Computed values

TiN(111), with a full layer of O in the places of the next N, and H on one O in three, C atom (in C6H19N2Si, which has no bond to the surface; bonded to 3 H and Si; C-Si 1.84 Å) of reacted SiMe2(NMe2)2 (turned into C6H19N2Si (with H from the slab, with no bond to the surface)), coverage 1.08 per nm² by r2SCAN on r2SCAN+rVV10 geometries (remark: an idealized termination; other products may be lower) → C Bader charge (ground state) -0.83 e
bare Cu(111), C atom (in CCl2; bonded to 2 Cl) of reacted CCl4 (split into CCl2 (on Cu) and 2 × Cl (on Cu)), coverage 1.14 per nm² by r2SCAN on r2SCAN+rVV10 geometries (remark: other products may be lower) → C Bader charge (ground state) 0.24 e, Bader charge on core-ionised C, counting the hole's positive charge -0.37 e, Bader electrons gained by the adsorbate upon core-hole creation (overestimates the charge transfer) 1.19